Formula	Symmetry	Functional	Calculated smallest direct gap [eV]
Sr3CuO2(O2)2	P21/c	r2SCAN+U+rVV10	1.81